compound & case & method & remark & 0 K thermochemical limit for the reaction [eV] \\
\hline
fragmentation of a free AlS molecule into atomic aluminum and the S⁻ anion upon electron capture & - & r2SCAN-D4//ωB97X-D3(BJ) & not checked against measurements & 2.27 \\
the gas-phase ion-pair formation e⁻ + Ru(NMe2) → Ru⁺ + NMe2⁻ + e⁻ & - & B2GP-PLYP-D3(BJ)//ωB97X-D3(BJ) & not checked against measurements; an atom's spin-orbit lowering may be too small & 8.99 \\
the gas-phase dissociative electron attachment e⁻ + CH → C⁻ + H & - & r2SCAN-D4//ωB97X-D3(BJ) & not checked against measurements & 1.85 \\
the gas-phase dissociative electron attachment e⁻ + tmeda → (CH3)2NCH2CH2 + NMe2⁻ & parent molecule: tetramethylethylenediamine & ωB97M-V//ωB97X-D3(BJ) & not checked against measurements & 2.80 \\
dissociative electron capture by gaseous RuOF3 to give RuOF2 + F⁻ & - & B2GP-PLYP-D3(BJ)//ωB97X-D3(BJ) & not checked against measurements & -0.42 \\
dissociative electron capture by gaseous TiOCl2 to give TiCl2 + O⁻ & - & CCSD(T)//ωB97X-D3(BJ) & not checked against measurements; some of this molecule's thresholds have a large triples correction & 5.45 \\
the gas-phase dissociative ionization e⁻ + PMe2(NEt2) → PMe2⁺ + NEt2 + 2 e⁻ & - & r2SCAN-D4//ωB97X-D3(BJ) & not checked against measurements & 10.60 \\
gas-phase dissociative electron attachment e⁻ + Zr(MeCp)Me(OMe) → Zr(MeCp)Me + OCH3⁻ & - & B2GP-PLYP-D3(BJ)//ωB97X-D3(BJ) & not checked against measurements & 3.71 \\
gas-phase dissociative electron attachment e⁻ + MeCH=NH → HCNH + CH3⁻ & parent molecule: ethanimine & PBE0-D3(BJ)//ωB97X-D3(BJ) & not checked against measurements & 3.84 \\
the gas-phase dissociative ionization e⁻ + SrI → Sr + I⁺ + 2 e⁻ & - & CCSD(T)//ωB97X-D3(BJ) & not checked against measurements; the neutral has a lower form & 13.01 \\
formation of a rearranged MoHCl⁺ ion via e⁻ + MoH2Cl → MoHCl⁺ + H + 2e⁻ in the gas phase & - & PBE0-D3(BJ)//ωB97X-D3(BJ) & not checked against measurements & 10.47 \\
the gas-phase ion-pair formation e⁻ + SiCl(OMe)3 → Si(OMe)3⁺ + Cl⁻ + e⁻ & - & B2GP-PLYP-D3(BJ)//ωB97X-D3(BJ) & not checked against measurements & 7.58 \\
gas-phase EI fragmentation pathway ZnCl2(CO) + e⁻ → ZnCl(CO) + Cl⁺ + 2e⁻ & - & ωB97M-V//ωB97X-D3(BJ) & not checked against measurements; a ligand is only loosely held, with no true bond & 17.47 \\
dissociative electron capture by gaseous HOBr to give BrO + H⁻ & - & PBE0-D3(BJ)//ωB97X-D3(BJ) & not checked against measurements & 3.35 \\
gas-phase reaction e + Al(SH)3 → SH⁺ + Al(SH)2 + 2e & - & r2SCAN-D4//ωB97X-D3(BJ) & not checked against measurements & 14.19 \\
gas-phase ion-pair formation e⁻ + InH2(hmds) → InH2⁺ + hmds⁻ + e⁻ & hmds: bis(trimethylsilyl)amido & r2SCAN-D4//ωB97X-D3(BJ) & not checked against measurements & 7.60 \\